Simulation summary

Calculations on initially bare GaN(10-10), after adsorbing 1.0 HBr per nm² (0.99 nm² cell) with r2SCAN+rVV10 yield a mean Bader charge per added hydrogen atom bonded to 1 N of 0.38 e and a d(H-N), mean for added H bonded to 1 N of 1.021 Å.
With rev-vdW-DF2, we obtain for Al(CH3)2Cl on θ-CuAl2(001), Al-terminated, precovered with hfac at 2.2 nm⁻² (1.83 nm² cell, hfac: hexafluoroacetylacetonate) (remark: this method missed its lab check on clean surfaces; the layer rearranges into a lower form than its reference; the layer has a lower arrangement that the search missed; the search may have missed a lower arrangement of the layer; the clean surface's cell may differ in width; it binds differently on the clean surface) a ΔΔE_ads vs. clean surface (positive = weaker binding) of 0.43 eV.
Calculations on Bi on Te's site in ZnTe in F-43m with r2SCAN+rVV10 with HSE06 band edges (remark: such peaks were too low in GaN; this method missed its lab check on levels) yield a luminescence peak if a centre of charge 0 captures an electron radiatively of 1.50 eV.
Calculations on Te on As's site next to a vacancy of Ga in zinc-blende GaAs in F-43m (in its lowest form at each charge) with DFT-r2SCAN yield a transition level ε(-1/-2) measured from the VBM of 0.35 eV, a pressure coefficient of the (-1/-2) transition level relative to the valence band maximum of -2 meV/GPa and a pressure coefficient of EC − ε(-1/-2) of 113 meV/GPa.
Calculations on the dissociation of adsorbed CH2CHCCH into adsorbed CHCHCCH and H on Ir(100) with harmonic transition-state theory on r2SCAN+rVV10//rev-vdW-DF2 (remark: the same calculation in rev-vdW-DF2 missed its lab check on barriers) yield a 200 °C forward rate constant, log10(k/s⁻¹) of 11.6, a 300 °C forward rate constant, log10(k/s⁻¹) of 11.9, a 400 °C forward rate constant, log10(k/s⁻¹) of 12.1, a log10 of the reverse reaction rate per site in s⁻¹ at unit coverages and 300 °C of 7.2 and a log10 of the reaction probability per gas-surface collision at 300 °C of 0.0.
With r2SCAN with half a core hole, we obtain for an O atom (neighbours Ga at 1.84 Å (which has 4 O), Ga at 1.84 Å (4 O), In at 2.26 Å (6 O)) in amorphous indium gallium oxide with an atomic In:Ga ratio of 1:5 (pristine, quenched model 3, 1 eV broadening, energies calibrated against the measured ZnO peak) (remark: not checked against measurements; a learned potential made the glass) a cross section at the 1st of 2 maxima in the O K-edge NEXAFS spectrum of 1.10 Mb and an absolute height of the 2nd of 2 peaks in the oxygen K-edge absorption spectrum of 1.14 Mb.
Calculations on the reaction Si-O + NH3 → Si-NH2 + H-O of one molecule with one Si-O bond in HfSiO4 in the amorphous state (one low-TS site: 1.59 Å Si–O bond, target Si with 4 O nearest neighbours, departing O with 1 Si and 1 Hf nearest neighbours at an angle of 117° to the bond, pre-reaction complex) with r2SCAN+rVV10 (remark: a learned potential made the glass; other bonds change too) yield a q_Bader(attacked Si) of 3.24 e, a Bader charge of the leaving oxygen of -1.46 e, a Bader charge of the molecule-derived N of -1.32 e and a QTAIM charge of the transferred H atom of 0.48 e.
Calculations on a Ga atom (bonded to 4 O at 1.83 to 1.88 Å; 3.4 Å from the defect's centre; 4.5 Å into the amorphous InGaZn4O7 from the interface) at N on O's site with added H (charge +6; 4.0 Å into the amorphous InGaZn4O7 from the interface) in a stack of all-amorphous HfO2-on-InGaZn4O7 stack with r2SCAN ΔSCF on HSE06 geometries (remark: atoms' shifts narrowly missed their lab check; one small model of the interface; includes a wider rearrangement of the stack; an unsure alignment; atoms move off their sites) yield a XPS binding-energy shift of Ga 2p from the same atom's defect-free value of 0.60 eV.
With PBEsol ΔSCF on r2SCAN+rVV10 geometries, we obtain for a C atom (in C2H5S; bonded to 3 H and C) of reacted EtSH (split into C2H5S (on Y) and H (on O)) on fluorinated bixbyite Y2O3(111) slab with 3.1 bridge-site F atoms per nm² of surface (θ = 0.52 nm⁻²) (remark: not checked against measurements; other products may be lower) a C 1s core-level shift (CLS) with respect to carbon bonded to 3 H and one C in the free ethanethiol molecule of -1.35 eV.
With LAK on r2SCAN geometries, we obtain for an H atom (neighbours Zn at 1.83 Å (which has 3 O), In at 2.00 Å (5 O), Zn at 2.21 Å (4 O); nearest O at 2.62 and 2.67 Å) at an O vacancy holding one H (charge -1; as H on metal; the missing O was bonded to 1 In, 1 Ga and 2 Zn; nearest metals Zn at 1.9 Å, Zn at 2.0 Å, Ga at 2.2 Å, In at 2.2 Å and Ga at 3.4 Å) in amorphous In-Ga-Zn oxide (In:Ga:Zn = 1:4:1) (remark: such values missed their lab check, which had only other elements; a learned potential made the glass; metals trap two of the electrons, and in HSE06 such forms are almost never as stable as charge +1; includes a lasting rearrangement of the glass) a C_Q (e²qQ/h) of ²H of 0.037 MHz and an electric-field-gradient (EFG) asymmetry η of 0.40.
With DFT-r2SCAN, we obtain for an O atom (bonded to 4 In; 2.90 Å from the defect) at interstitial H (charge -1; as H on metal; nearest metals In at 1.8 Å, In at 2.3 Å, In at 2.7 Å, In at 3.0 Å and Ga at 3.2 Å) in amorphous multicomponent oxide with In, Ga and Zn cations in a mole ratio of 3:1:1 (remark: not checked against measurements; a learned potential made the glass; usually not the lowest form at this charge; without the cell's charged background, about 0.2 eV higher per unit of positive charge; with the core hole its sign may differ) an initial-state O 1s core-level binding energy shift relative to the O average in the defect-free film of -0.08 eV and a change in the atom's initial-state O 1s binding energy on introducing the defect of -0.11 eV.
Calculations on the gas-phase oxidative addition Ir(EtCp)(CO) + CH3OH → IrH(CH3O)(EtCp)(CO) with PBE0-D3(BJ)//ωB97X-D3(BJ) (remark: the same calculation in ωB97M-V missed its lab check on transition metals' reaction enthalpies; strong spin-orbit coupling is left out) yield a molar reaction enthalpy ΔrH at T = 298 K of -141.8 kJ/mol.
With DFT-r2SCAN, we obtain for interstitial Mg in amorphous TaB2 (relaxation started from the biggest holes in the network, averaged over sites) (remark: not checked against measurements; a learned potential made the glass) a dissolution energy relative to bulk Mg of 1.32 eV.
Calculations on an unsaturated bond on a Si atom bonded to three N atoms, close to the interface of Si3N4 on the polar faces of Al0.25Ga0.75N (5.1 Å into the amorphous Si3N4 from interface 2, the N face, (000-1), of Al0.25Ga0.75N against Si3N4, total charge 0, reaction: Si• + NH3 → Si-NH2 + H) with HSE06 + transition-state theory with a kT/h prefactor (remark: one path at one site in one model; the bonds that change differ from those named; an end point may not be fully relaxed; not checked against measurements) yield a log10(k_rev/s⁻¹) with zero-point energy correction at 125 °C of 9.5 and a log10(k_rev/s⁻¹) with zero-point energy correction at 400 °C of 11.1.
Calculations on an O atom (bonded to 3 Si at 1.75 to 1.92 Å; 4.7 Å from the defect's centre; 0.7 Å into the amorphous Si4O5N2 from the interface) at an N vacancy (charge +1; 1.6 Å into the amorphous Si4O5N2 from the interface) in a stack of Si4O5N2/Si(001) with DFT-HSE06 (remark: one small model of the interface) yield a ground-state O partial charge from intrinsic atomic orbitals of -0.81 e.
With r2SCAN+rVV10, we obtain for rock salt Al0.75Sc0.25N with P on 4.17% of the anion sites (stress-free, one quasi-random Al36Sc12P2N46 cell) an ECN of P of 5.9 and a mean bond length at P sites of 2.314 Å.